Calculated properties

According to GGA-PBEsol, GaAlBP3 (space group P3m1) has a lowest zone-center optical phonon frequency (negative if imaginary) of 80.16 1/cm.